Computed values

Task: estimate the r2SCAN result for TaIrCo4 (F-43m) (+0.75% biaxial strain in the (001) plane).
Answer: magnetization M 1.3 μB per atom

Task: estimate the rev-vdW-DF2 result for Ag4SF2 (I4/mmm).
Answer: effective mass of electrons 0.47 mₑ